DFT results

LDA gives the (110) surface of Mg2Cr2O7 (C2/m) (9.9 Å film) an ionisation energy of 5.13 eV.

TM gives the (010) face of BaCl4Pd (Pbcn) (18.6 Å thick film) (remark: doubtful: it includes the strain energy of another functional's geometry) a surface energy per unit area of 0.27 J/m^2.

optB88-vdW predicts that IrSn (P-3m1) has a DOS within ~0.4 eV of EF of 0.446 states/eV per atom.

HSE06 predicts that the (010) surface of Mg3SeTe2 (Cc) (6.7 Å film) has an electron affinity (EA) of 2.99 eV.

r2SCAN predicts that Ba2Ir2O9Sr2 (P-3m1) has a DOS within ~0.4 eV of EF of 0.290 states/eV per atom, a near-EF spin polarization of -84.85 % and a maximum local spin moment of 1.143 Bohr magnetons.

rev-vdW-DF2 predicts that the (100) face of rhodium sesquioxide(II) (7.2 Å thick film) has an ionisation energy of 4.92 eV.

HSE06 gives Hf substituting for Sr in BaSrRhGe (R3m) (1 in 7) (remark: doubtful) a substitutional energy of 0.36 eV.

r2SCAN gives the (001) face of Al2Sc3Zn4 (C2/m) (21.8 Å thick film) a surface energy per unit area of 1.25 J/m^2.

PBEsol predicts that the (001) face of Ca2N5W2 (C2/m) (11.4 Å thick film) has a DOS within ~0.2 eV of EF of 0.266 states/eV per atom.

rMS-RPBEl predicts that B_i (q = 0) in GaNSc2Y (P4/mmm) (30-atom supercell, elemental reference states) (remark: doubtful: it includes the strain energy of another functional's geometry) has an E_form of 0.23 eV.

r2SCAN gives the (11-20) face of Sn7Ti10 (P-31m) (8.1 Å thick film) a mean nearest-neighbour (NN) spacing of 2.741 Å, a vertical distance between the film's topmost and bottommost nuclei of 7.523 Å and a minimum interatomic distance of 2.679 Å.

HSE06+D3(BJ) predicts that Bi_La in I2La2Sn (R-3m) (1-in-14 replacement) has a substitutional energy of 2.23 eV.